Calculated properties

PBEsol gives a Fe_Pt center in Sn3Pt2 in P6_3/mmc, #194 (25% Fe substitution) an a of 4.287 Å, a lattice parameter c of 12.96 Å, a doped-site bond distance d_avg, averaged over the 8 nearest neighbours of 2.666 Å and a volume change per atom of -3.440 %. HSE06 gives the (100) UAsS surface in I4/mmm, #139 (film thickness 5.7 Å) an electronic DOS in a window of about ±0.2 eV centered on the Fermi energy of 0.191 states/eV per atom, a near-EF spin polarization of -7.64 % and a maximum local spin moment of 1.948 Bohr magnetons. optPBE-vdW predicts that a Se_Te center in IrLa6Te2 in P31m, #157 (1 out of 6) (remark: doubtful: it includes the strain energy of another functional's geometry) has an energy of substitution of -0.36 eV. rMS-RPBEl predicts that Ga3Al2NP4 in Cm has a calculated lowest direct bandgap of 1.087 eV. PBEsol gives the (100) surface of BaAgVTe3 in P21/m (7.8 Å film) a surface formation energy of 0.50 J/m^2. HSE06 predicts that Mg8O2AsS5 in Cm (far pair) has a calculated maximum gap around the Fermi energy of 1.449 eV, a calculated energy gap between occupied and unoccupied states of 1.175 eV, a total spin magnetic moment of the cell of 2 Bohr magnetons, a maximum local spin moment of 0.469 Bohr magnetons and a pair interaction energy E_int (negative values indicate attraction) of 0.071 eV. PBEsol gives the (100) SnPd2La2 surface in P4/mbm, #127 (film thickness 15.6 Å) a surface formation energy of 1.25 J/m^2. PBEsol predicts that the (101) CuRu4Ti5 surface in P4/m, #83 (film thickness 11.1 Å) has an electronic DOS in a window of about ±0.2 eV centered on the Fermi energy of 0.814 states/eV per atom. r2SCAN-L predicts that a neutral Ga_i center in Ga3Mg in Pm-3m, #221 (32-atom supercell) (remark: doubtful) has an electronic DOS in a window of about ±0.4 eV centered on the Fermi energy of 0.370 states/eV per atom. r2SCAN-L gives Sn2TiS2Se4 in C2/m, #12 (remark: doubtful: the gap is so narrow that the bands may be crossed or inverted) a calculated bandgap energy of 0.07 eV. BEEF-vdW gives the (10-10) Sn2Ru3Sc surface in P-3m1, #164 (film thickness 7.8 Å) an electronic DOS in a window of about ±0.2 eV centered on the Fermi energy of 0.747 states/eV per atom. HSE06 gives the (010) Cu5Pd6Ta surface in Cmmm, #65 (film thickness 5.9 Å) a calculated bandgap energy of 0.00 eV.